DFT results

| Compound | Symmetry | Functional | Formation energy [eV/atom] |
|---|---|---|---|
| Ge2Sn2STe3 | P4mm | PET-OMat-S (machine-learned potential) | -0.19 |